DFT results

ThRu₂Si (Cmcm) / r2SCAN+rVV10 / net moment: 0.00 μB per atom
CaEr₂S₄ (Pnma) / DFT-r2SCAN (remark: 4f moments left out) / net moment: 0.00 μB per atom
Co₂BeSi (Fm3̄m) / DFT-PBEsol / net moment: 0.00 μB per atom
(CO2)(TeF6) (Cmmm) / r2SCAN+rVV10 / net moment: 0.00 μB per atom
Sr₈Zn₄Ta₃SbO₂₀F₄ (P1) / r2SCAN+rVV10 / net moment: 0.00 μB per atom
LuInZr2N2 (P63/mmc) / DFT-r2SCAN / net moment: 0.00 μB per atom
ZrPd₂ (P6₂22) / r2SCAN+rVV10 / net moment: 0.00 μB per atom
CaMg₇Si₈As₁₆ (P1) / DFT-r2SCAN / net moment: 0.00 μB per atom
Mg₉Ni₄Cu₅Sb₉ (I4̄m2) / r2SCAN+rVV10 / net moment: 0.00 μB per atom
CoBe2Al4 (Cmcm) / DFT-r2SCAN / net moment: 0.00 μB per atom
Rb₂LiAlAs₂ (Cmce) / HSE06+D3 / net moment: 0.00 μB per atom
CdNiSi₂O₆ (C2/c) / r2SCAN+U / net moment: 0.00 μB per atom
Pt₂Cu (P3̄m1) / r2SCAN+D4 / net moment: 0.00 μB per atom
SrNiO₂ (C2/c) / DFT-r2SCAN / net moment: 0.00 μB per atom
MgPdCd₂ (I4/mmm) / DFT-r2SCAN / net moment: 0.00 μB per atom
BaHf₃TiV₇O₂₄ (P1) / DFT-HSE06 (remark: the magnetic order is undecided) / net moment: 0.14 μB per atom
Ni₂₄Zn₈N₇ (Pm3̄m) / DFT-r2SCAN (remark: the magnetic order is undecided) / net moment: 0.11 μB per atom
Ba₅Ru₉O₂₈ (P1) / DFT-r2SCAN / net moment: 0.05 μB per atom
CaSiF6 (P-31c) / DFT-r2SCAN / net moment: 0.00 μB per atom
ScCo2B2 (I4/mmm) / DFT-r2SCAN / net moment: 0.00 μB per atom
CaFe₃Ni₂ (P6/mmm) / DFT-r2SCAN / net moment: 1.61 μB per atom
FeCoSi₄ (P4/mmm) / DFT-r2SCAN / net moment: 0.00 μB per atom
BaNbO3 (P23) / DFT-r2SCAN (remark: the magnetic order is undecided) / net moment: 0.03 μB per atom
MgPH (P42/mbc) / DFT-HSE06 / net moment: 0.00 μB per atom
SrSc₇Se₄S₄ (Pmmm) / DFT-r2SCAN / net moment: 0.00 μB per atom
InSnI₃ (R3̄) / HSE06+D3 / net moment: 0.00 μB per atom
Na₃Pr₂YO₆ (Fddd) / r2SCAN+rVV10 (remark: 4f moments left out) / net moment: 0.00 μB per atom
monoclinic Bi₂O₃ / DFT-HSE06 / net moment: 0.00 μB per atom
CsCuAl₂S₄ (Ima2) / DFT-r2SCAN / net moment: 0.00 μB per atom
Ag₂BeSiO₄ (Pca2₁) / DFT-HSE06 / net moment: 0.00 μB per atom
BaMo₃N₆ (P6̄2m) / DFT-r2SCAN (remark: the magnetic order is undecided) / net moment: 0.00 μB per atom
Ta₂NbC₃ (Cmcm) / DFT-r2SCAN / net moment: 0.00 μB per atom